| formula | space group | system | theory | remark | ⁶⁷Zn A-tensor principal value closest to zero [MHz] | middle ⁶⁷Zn A-tensor principal value (ordered by magnitude) [MHz] | principal component of A(⁶⁷Zn) with the largest absolute value [MHz] |
|---|---|---|---|---|---|---|---|
| wurtzite ZnO | P6₃mc, #186 | complex formed by a missing zinc atom and sulfur replacing oxygen (V_Zn–S_O), charge -1, spin 1/2, about Cs symmetry, nucleus: Zn with 3 O at 1.95 to 1.96 Å and 1 S at 2.30 Å, 2.3 Å from the atom with the most spin, mean of 2 alike | HSE06 hybrid DFT | this charge is never the stable one; the isotropic part lacks core polarization | -2.98 | -8.35 | -11.0 |
| beta-Ga2O3 | C2/m | Hf on Ga's site next to Zn on Ga's site, charge +1, spin 1/2, on the Ga site with 4 O at a mean 1.84 Å and the Ga site with 6 O at a mean 2.00 Å, about C1 symmetry, nucleus: Zn with 4 O at 1.90 to 1.98 Å, part of the defect, 1.98 Å from the atom with the most spin | HSE06 hybrid DFT | the isotropic part lacks core polarization | -9.26 | -9.52 | -12.8 |